Calculations on a Sb-for-Se substitution (Sb_Se) (site 4 of 6) in a sheet of ordered Hf0.8Zr0.2S0.8Se1.2 (8.33% Sb) with vdW-DF-cx yield a calculated gap between filled and empty levels of 0.000 eV.
With r2SCAN meta-GGA, we obtain for triclinic SnGa5P2As2Sb2 [P1, #1] (close pair) a calculated gap between filled and empty levels of 0.000 eV.
With HSE06 hybrid DFT, we obtain for a Te-for-Br substitution (Te_Br) (site 2 of 2) in monoclinic Pb4AsSbBr2 [P2/m, #10] (1 in 8) a calculated gap between filled and empty levels of 0.000 eV.
With HSE06 hybrid DFT, we obtain for Si substituting for Ge in Cs2GeClBr5 [I4mm] (1 in 4) a calculated gap between filled and empty levels of 2.147 eV.